Calculated properties

Within LC-ωPBE-D3(BJ)/SMD//B3LYP-D4, the splitting of the silicon model compound Si(SiH3)(OH)2-SiH3 at the Si-Si bond by the F⁻ anion in water (with 4 extra explicit water molecules and 1 M etchant, via an associative route) (remark: this method missed its lab check; in ωB97M-V/SMD it lies below a neighboring minimum, so is no barrier from that side) is found to have a free energy of the third activated complex (H transfer) relative to the sum of the individual reactant free energies at 25 °C of 39.2 kJ/mol.
Within ωB97M-V/C-PCM//B3LYP-D4, the Ge-Ge bond oxidation of GeH2(OH)-GeH3 (germanium cluster model) by H2O2 with HCl in aqueous solution (3 extra explicit H2O, preassociated etchant at 1 mol/L, multistep oxidation) (remark: this method missed its lab check; probably too high, as this functional overestimates saddles with a long O-O bond) is found to have a Gibbs energy of the third transition state relative to the separated reactants (2 Ge-O bonds form, Ge-Ge breaks and O-O breaks, 25 °C) of 104.4 kJ/mol.